C22H24Er2O16 (P-1) was studied in r²SCAN+rVV10 shifted to the HSE06 gap, where its n(0) equals 1.71, its high-frequency relative permittivity equals 2.93, its RI at 589 nm equals 1.75, its birefringence Δn at long wavelengths equals 0.224, its birefringence Δn at 589 nm equals 0.257 and its Abbe number equals 26. Within r²SCAN shifted to the HSE06 gap, KTl3F6 (P2_1/c) is found to have a n(0) of 1.71, a high-frequency relative permittivity of 2.91, a RI at 589 nm of 1.74, a birefringence Δn at long wavelengths of 0.017, a birefringence Δn at 589 nm of 0.019 and an Abbe number of 27. KHoSiS4 (P21) was studied in r²SCAN shifted to the HSE06 gap, where its n(0) equals 2.13, its high-frequency relative permittivity equals 4.52, its RI at 589 nm equals 2.20, its birefringence Δn at long wavelengths equals 0.085, its birefringence Δn at 589 nm equals 0.101 and its Abbe number equals 21. Fr2NaMo3F12 (R-3m) was studied in r²SCAN+U shifted to the HSE06 gap, where its n(0) equals 1.56, its high-frequency relative permittivity equals 2.43, its RI at 589 nm equals 1.57, its birefringence Δn at long wavelengths equals 0.028, its birefringence Δn at 589 nm equals 0.029 and its Abbe number equals 54. BaLaNiSe3 (Cmcm) was studied in r²SCAN+rVV10 shifted to the HSE06 gap, where its n(0) equals 2.61, its high-frequency relative permittivity equals 6.79, its RI at 589 nm equals 2.38, its birefringence Δn at long wavelengths equals 0.160, its birefringence Δn at 589 nm equals 0.618 and its E_onset (direct absorption, α = 1/μm) equals 1.71 eV. Within r²SCAN+rVV10 shifted to the HSE06 gap, NaInTeSe (Cc) is found to have a n(0) of 2.45, a high-frequency relative permittivity of 6.03, a RI at 589 nm of 2.74, a birefringence Δn at long wavelengths of 0.218, a birefringence Δn at 589 nm of 0.191 and an E_onset (direct absorption, α = 1/μm) of 2.29 eV. Within r²SCAN+U shifted to the HSE06 gap, CuNi2(PO4)2 (P-1) is found to have a n(0) of 1.77, a high-frequency relative permittivity of 3.12, a RI at 589 nm of 1.80, a birefringence Δn at long wavelengths of 0.119, a birefringence Δn at 589 nm of 0.142 and an Abbe number of 35. Within r²SCAN+rVV10 shifted to the HSE06 gap, PuO2(OH)2 (C2/m) is found to have a n(0) of 1.97, a high-frequency relative permittivity of 3.88, a RI at 589 nm of 2.03, a birefringence Δn at long wavelengths of 0.302, a birefringence Δn at 589 nm of 0.280 and an Abbe number of 20. Cs2TaI5Cl (I4mm) was studied in r²SCAN+rVV10 shifted to the HSE06 gap, where its n(0) equals 2.08, its high-frequency relative permittivity equals 4.33, its RI at 589 nm equals 2.25, its birefringence Δn at long wavelengths equals 0.014, its birefringence Δn at 589 nm equals 0.046 and its E_onset (direct absorption, α = 1/μm) equals 2.46 eV. triplite-type Cd2(PO4)F was studied in r²SCAN shifted to the HSE06 gap, where its n(0) equals 1.69, its high-frequency relative permittivity equals 2.85, its RI at 589 nm equals 1.70, its birefringence Δn at long wavelengths equals 0.019, its birefringence Δn at 589 nm equals 0.021 and its Abbe number equals 58. Within r²SCAN+U shifted to the HSE06 gap, BaFeCr2O8 (C2/m) is found to have a n(0) of 2.37, a high-frequency relative permittivity of 5.59, a RI at 589 nm of 1.96, a birefringence Δn at long wavelengths of 0.491, a birefringence Δn at 589 nm of 0.723 and an E_onset (direct absorption, α = 1/μm) of 1.18 eV. Within r²SCAN+rVV10 shifted to the HSE06 gap, Tl2SI6 (Fm-3m) is found to have a n(0) of 3.28, a high-frequency relative permittivity of 10.8, a RI at 589 nm of 3.44, an E_onset (direct absorption, α = 1/μm) of 1.15 eV, a calculated onset–gap separation (E_onset − E_gap) of 0.41 eV and an E_onset (direct absorption, α = 10/μm) of 1.52 eV. Within r²SCAN shifted to the HSE06 gap + SOC, uranium oxide tetrafluoride (R3m) is found to have a n(0) of 1.65, a high-frequency relative permittivity of 2.73, a RI at 589 nm of 1.68, a birefringence Δn at long wavelengths of 0.044, a birefringence Δn at 589 nm of 0.045 and an Abbe number of 35. C20H24As2Cl2O4S4 (P-1) was studied in r²SCAN+rVV10 shifted to the HSE06 gap, where its n(0) equals 1.90, its high-frequency relative permittivity equals 3.62, its RI at 589 nm equals 1.97, its birefringence Δn at long wavelengths equals 0.163, its birefringence Δn at 589 nm equals 0.189 and its Abbe number equals 17. Within r²SCAN shifted to the HSE06 gap, RbSnIO6 (P6322) is found to have a n(0) of 1.71, a high-frequency relative permittivity of 2.92, a RI at 589 nm of 1.73, a birefringence Δn at long wavelengths of 0.051, a birefringence Δn at 589 nm of 0.055 and an Abbe number of 41. Ba7Ir(BO3)6 (R-3) was studied in r²SCAN shifted to the HSE06 gap, where its n(0) equals 1.82, its high-frequency relative permittivity equals 3.30, its RI at 589 nm equals 1.87, its birefringence Δn at long wavelengths equals 0.047, its birefringence Δn at 589 nm equals 0.088 and its E_onset (direct absorption, α = 1/μm) equals 2.71 eV. Within r²SCAN shifted to the HSE06 gap + SOC, Ba2GeBi2 (P2_1/c) is found to have a n(0) of 3.90, a high-frequency relative permittivity of 15.2, a RI at 589 nm of 3.36, a birefringence Δn at long wavelengths of 0.579, a birefringence Δn at 589 nm of 0.237 and an E_onset (direct absorption, α = 1/μm) of 0.71 eV. AgGaCl5 (C2/c) was studied in r²SCAN+rVV10 shifted to the HSE06 gap, where its n(0) equals 2.22, its high-frequency relative permittivity equals 4.93, its RI at 589 nm equals 2.00, its birefringence Δn at long wavelengths equals 0.832, its birefringence Δn at 589 nm equals 0.701 and its E_onset (direct absorption, α = 1/μm) equals 1.50 eV. LiSr2(CN2)I3 (Fd-3m) was studied in r²SCAN shifted to the HSE06 gap + SOC, where its n(0) equals 1.99, its high-frequency relative permittivity equals 3.97, its RI at 589 nm equals 2.05, its Abbe number equals 27, its E_onset (direct absorption, α = 1/μm) equals 5.24 eV and its calculated onset–gap separation (E_onset − E_gap) equals 0.22 eV. Within r²SCAN+rVV10 shifted to the HSE06 gap, Cs3Hg2Cl7 (I4/mmm) is found to have a n(0) of 1.87, a high-frequency relative permittivity of 3.49, a RI at 589 nm of 1.95, a birefringence Δn at long wavelengths of 0.003, a birefringence Δn at 589 nm of 0.011 and an E_onset (direct absorption, α = 1/μm) of 2.89 eV. Na3Ag3ZnF8 (R-3m) was studied in r²SCAN shifted to the HSE06 gap, where its n(0) equals 1.54, its high-frequency relative permittivity equals 2.37, its RI at 589 nm equals 1.56, its birefringence Δn at long wavelengths equals 0.000, its birefringence Δn at 589 nm equals 0.001 and its Abbe number equals 48. Within r²SCAN shifted to the HSE06 gap, LaGaPoO6 (P-31c) is found to have a n(0) of 2.01, a high-frequency relative permittivity of 4.02, a RI at 589 nm of 2.07, a birefringence Δn at long wavelengths of 0.055, a birefringence Δn at 589 nm of 0.065 and an Abbe number of 21. Within r²SCAN shifted to the HSE06 gap, RbGdP4O12 (P2_1/c) is found to have a n(0) of 1.58, a high-frequency relative permittivity of 2.51, a RI at 589 nm of 1.59, a birefringence Δn at long wavelengths of 0.009, a birefringence Δn at 589 nm of 0.009 and an Abbe number of 91. Within r²SCAN shifted to the HSE06 gap, Tl2CaF8 (C2/m) is found to have a n(0) of 1.56, a high-frequency relative permittivity of 2.45, a RI at 589 nm of 1.58, a birefringence Δn at long wavelengths of 0.059, a birefringence Δn at 589 nm of 0.062 and an Abbe number of 42.